First-principles data

Q: What does vdW-DF3-opt1 give for Ta substituting for Te in hexagonal GaTe [P63/mmc] (1 in 16)?
A: The computed E$_{LUMO}$ − E$_{HOMO}$ is 0.000 eV.

Q: What does rMS-RPBEl give for the (1 1 0) Fe1 Rh2 Ti3 surface [P4/mmm, no. 123] (4.1 Å film) (remark: doubtful: it includes the strain energy of another functional's geometry)?
A: The surface energy per unit area is 2.12 J/m2.